When SrSi2O5 [Cmce] is calculated with HSE06 with spin-orbit coupling where it matters, at 300 K, the n-type DOS effective mass md* at the HSE06 level is 0.44 m_e.